First-principles data

We ran DD-RSH-CAM on Re on Li's site in ferroelectric LiTaO3 (space group R3c) (remark: this charge state isn't settled) and found that its distance between Re and its nearest neighbor O in the +3 charge state is 2.01 Å, its rhenium displacement from the lattice site in the +3 charge state is 0.24 Å, its distance between Re and its nearest neighbor O in the +2 charge state is 2.04 Å, its rhenium displacement from the lattice site in the +2 charge state is 0.41 Å, its distance between Re and its nearest neighbor O in the 0 charge state is 2.12 Å and its rhenium displacement from the lattice site in the 0 charge state is 0.50 Å.